B2 F2 O3 Sn1 (space group P31m)
functional: LDA
enthalpy of formation: -2.76 eV/atom

Al1 As2 In3 Sb2 (space group P-4m2), +2.4% [100] uniaxial strain
functional: BEEF-vdW
cell volume per atom: 32.1 Å³/atom